Compound; Symmetry; Case; Theory; Result; measured
NbPt₄; I4/m; -; SevenNet-l3i5 (machine-learned potential); "elastic constant C44 73.24 GPa; Poisson's ratio (Hill average) 0.387; longitudinal speed of sound in a polycrystal 4.253 km/s; transverse speed of sound in a polycrystal 1.824 km/s; elastic Debye temperature 243.8 K"; -
Al₃Ga₂N₆Sc; P3m1; -; HSE06; "density 4.261 g/cm³; mean distance to the nearest neighbour 1.917 Å; lattice constant a 3.189 Å; lattice constant c 15.46 Å; mean distance from the Al site to its 4 nearest neighbours 1.916 Å"; -
PbSn₄Te₅; C2/m; -; optB86b-vdW; calculated smallest direct gap 0.155 eV; -
ZrCu2Ge2; I4/mmm; -; WC; density of states within about 0.2 eV of the Fermi level 0.347 states/eV per atom; -
AgNbSe3; Cmcm; -; HSEsol; density of states within about 0.2 eV of the Fermi level 0.033 states/eV per atom; -
BaAgAsSe3; P21/m; -; PBEsol; volume 24.7 Å³ per atom; -
gamma′-Ni3Al; Pm-3m; +1.2% biaxial strain in the (110) plane; HISS; calculated band gap 0.00 eV; unstrained Ni3Al (Cu3Au type, Pm-3m): band gap = 0 eV (a metal, no gap)
HfZrTiTe6; P3m1; -; rVV10; density of states within about 0.2 eV of the Fermi level 0.414 states/eV per atom; -
MoS₅SeW₂; Cm; -; r²SCAN; calculated smallest direct gap 1.672 eV; -
ordered AsSeI₀.₅Br₀.₅; Pm; -; r2SCAN+D3(BJ); "density 4.994 g/cm³; mean distance to the nearest neighbour 2.619 Å; mean distance from Br to its 3 nearest neighbours 2.920 Å; mean distance from I to its 3 nearest neighbours 3.043 Å"; -
Na₂OPbTe; P4/mmm; -; vdW-DF2; extinction coefficient at 193 nm 1.462; -
aluminium antimonide; P4₂/mnm; -0.5% uniaxial strain along [110]; LDA; "energy relative to the unstrained cell 0.113 meV/atom; uniaxial stress, positive in tension -0.237 GPa"; -